formula & space group & theory & result \\
\hline
HgWMoSe4 & P21/m & DFT-HSE06 & calculated minimum direct band gap 0.85 eV \\
CrMoN4 & P-6m2 & DFT-r2SCAN & shear modulus G 214 GPa; E-modulus 507 GPa \\